DFT results

At the PET-MAD level, the trigonal Ni9CdInSnN3 (01-11) surface (space group P3m1) shows an adsorption energy of intact H2 from a machine-learned potential, with geometries optimized by the same potential of -0.52 eV.

At the PET-MAD level, the tetragonal TiTa2V2O10 (110) surface (space group P-421m) shows an adsorption energy of intact H2 from a machine-learned potential, with geometries optimized by the same potential of -0.45 eV.

According to PET-MAD, the rhombohedral Y2MgO2Se2 (11-20) surface (space group R-3m) has an adsorption energy of intact H2 from a machine-learned potential, with geometries optimized by the same potential of -0.17 eV.

According to PET-MAD, the rhombohedral Mo2AuN (0001) surface (space group R-3m) has an adsorption energy of intact H2 from a machine-learned potential, with geometries optimized by the same potential of -0.29 eV.